Computed values

YMg₂(001) surface (I4₁/amd), 6.9 Å film by DFT-r2SCAN -> mean nearest-neighbour distance 3.120 Å, film thickness t from the outermost nuclear positions 4.381 Å, smallest interatomic separation 3.063 Å